First-principles data

ScNiSi in Pnma, (201)-oriented surface, spin-paired calculation
functional: r²SCAN
surface formation energy: 1.8 J/m2